At the AM05 level, a neutral La vacancy in LaZnAl2Si (I4mm, tetragonal) (25-atom cell) shows a density of states within about 0.4 eV of the Fermi level of 0.425 states/eV per atom.
According to r2SCAN+SOC, substitutional Bi on the As site (4-fold site) in La2Pd4As3Te (P-4m2, tetragonal) (8.33% Bi) has a density of states within about 0.4 eV of the Fermi level of 0.441 states/eV per atom.
According to HSE, a neutral Ru vacancy in La2RuPd (Fm-3m, cubic) (32-atom cell) has a density of states within about 0.4 eV of the Fermi level of 0.466 states/eV per atom.
At the optPBE-vdW level, Li3Ge (Immm, orthorhombic) shows a density of states within about 0.4 eV of the Fermi level of 0.342 states/eV per atom.
According to GGA-PBEsol, Mn substituting for Ti in ZrTiMoCu (F-43m) (1 in 8) has a density of states within about 0.4 eV of the Fermi level of 0.784 states/eV per atom, a spin polarisation near the Fermi level of 3.61 %, a net spin moment of the cell of 3.812 μB and a largest spin moment on one atom of 2.917 μB.
At the HSE level, Sr3Nb4O12 (Im-3, cubic) shows a density of states within about 0.4 eV of the Fermi level of 0.147 states/eV per atom.
According to MS-PBEl, neutral interstitial Nb in NbW3S3Se5 (Pm, monoclinic) (24-atom cell) (remark: doubtful: the cells may differ in a second way, such as a distortion that only some of them made, so their differences needn't come from the stated change) has a density of states within about 0.4 eV of the Fermi level of 0.286 states/eV per atom.
According to r²SCAN, substitutional Ta on the Pt site in 1T-platinum ditelluride (1 in 9) (remark: doubtful: it relaxed to a cell whose proportions differ from the given one's by over 8%) has a density of states within about 0.4 eV of the Fermi level of 0.378 states/eV per atom.
According to GGA-PBEsol, neutral interstitial H in Ca2Pd3Bi (R-3m, rhombohedral) (24-atom cell) has a density of states within about 0.4 eV of the Fermi level of 0.440 states/eV per atom.
According to r²SCAN, Hf5Se4 (I4/m, tetragonal) has a density of states within about 0.4 eV of the Fermi level of 0.485 states/eV per atom.
At the GGA-PBEsol level, substitutional In on the Ge site (site 10 of 12) in ordered Sn0.25Ge0.75 (Cm, monoclinic) (1 in 36) shows a density of states within about 0.4 eV of the Fermi level of 0.119 states/eV per atom.
At the r²SCAN level, CaSc2Zr3N6 (P-1, triclinic) shows a density of states within about 0.4 eV of the Fermi level of 0.200 states/eV per atom.
According to r²SCAN, Tl substituting for Ga in Ir2InGa (P4/mmm) (1 in 8) has a density of states within about 0.4 eV of the Fermi level of 0.306 states/eV per atom.
According to r2SCAN+rVV10, Sc3P (Pnma, orthorhombic) has a density of states within about 0.4 eV of the Fermi level of 0.894 states/eV per atom.
At the TM level, substitutional Zn on the In site in Ni2AuIn2 (P4/mbm, tetragonal) (1 in 12) shows a density of states within about 0.4 eV of the Fermi level of 0.541 states/eV per atom.
According to r²SCAN, Ti substituting for Zr in Zr2Pd9Ga (P4/mmm) (1 in 4) has a density of states within about 0.4 eV of the Fermi level of 0.335 states/eV per atom.